clean Ge-terminated Si(001)-(2×1), reaction Al (second layer) + Ge (top layer) → Al (top layer) + Ge (second layer) (direct exchange between the top two layers; the two bonded atoms swap places directly, with no adatom or vacancy to help), 2.36 nm² supercell | r2SCAN+rVV10 (remark: not checked against measurements; the reference surface relaxed to a lower form) | reaction energy: -0.31 eV | reaction energy (to the product, at the best site found): -0.40 eV
otherwise hydrogen-covered (110) surface of silicon, reaction Ge2H5* + H* → GeH2* + GeH4(g) (elimination from an adsorbed fragment; the group's GeH3 leaves with the other site's H, and its Ge atom bonds to that site) at two bonded surface atoms (Si-Ge2H5 and Si-H), cell area 1.25 nm² | r2SCAN+rVV10 (remark: not checked against measurements) | reaction energy (to the separated products): 1.87 eV | reaction energy (to the adsorbed products, before desorption): 1.71 eV | desorption energy of the gaseous product: 0.16 eV
organosilicate glass (SiCOH) with CH3/Si = 1 (Si$_{22}$C$_{22}$O$_{33}$H$_{66}$ model), reaction Si-CH3 + HBr → Si-Br + CH4 of one molecule with one Si-CH3 bond, lowest located in a site search for this bond type | rev-vdW-DF2 on r2SCAN+rVV10 geometries (remark: the same calculation in r2SCAN+rVV10 missed its lab check on reaction energies; the glass is a bond-switching model) | reaction energy (from the free gas and the empty glass, with the by-product removed to the gas, negative if favourable): -1.15 eV
*RuF$_{2}$ + *H → *RuF + *HF on the mixed Al/Ru-terminated RuAl(110) surface | RPBE//rev-vdW-DF2 (remark: this method puts whole depositions too far uphill) | reaction energy (each species adsorbed separately): 0.75 eV
amorphous SnO$_{2}$ network, reaction Sn-O + HBr → Sn-Br + H-O of one molecule with one Sn-O bond, scission of a representative 2.06 Å bond, with 5 O around the attacked tin and 3 Sn around the leaving oxygen, whose other bonds lie 119° and 131° from it | rev-vdW-DF2 on r2SCAN+rVV10 geometries (remark: the same calculation in r2SCAN+rVV10 missed its lab check on reaction energies; a learned potential made the glass; other bonds change too; the search is unsure in glasses with a metal; the molecule falls apart with no barrier) | reaction energy (from the free gas and the empty glass, negative if favourable): 2.90 eV
the reaction Ir(C2H4)2(acac)* → Ir(CH3C(O)CHC(CH2)O)(C2H4)2* + H* on Ir(100), acac: acetylacetonate | rev-vdW-DF2 (remark: this method puts whole depositions too far uphill; a bond is so stretched that an adsorbate may be little more than its pieces) | reaction energy (each species adsorbed separately): -0.86 eV
amorphous MgSiO$_{3}$ network, reaction Mg-O + NH3 → Mg-NH2 + H-O of one molecule with one Mg-O bond, single typical site, bond length 1.96 Å, first shell of target Mg: 4 O, of leaving O: 1 Si and 3 Mg, angles to the bond at O: 90°, 95°, 156° | PBE0-D3(BJ) on r2SCAN+rVV10 geometries (remark: the same calculation in r2SCAN+rVV10 missed its lab check on reaction energies; a learned potential made the glass; other bonds change too; the search is unsure in glasses with a metal; the attacked bond doesn't fully break) | reaction energy (from the free gas and the empty glass, negative if favourable): 1.28 eV
clean AlAs(001) with the β form of the centred (4×4) reconstruction, reaction PH3(g) → PH2* + H* (dissociative adsorption) at the two atoms of one dimer (bare As and bare As), central dimer of the block, 1.28 nm² supercell | RPBE//r2SCAN+rVV10 (remark: not checked against measurements; other bonds change too) | reaction energy (from the separated reactants to the product): 1.50 eV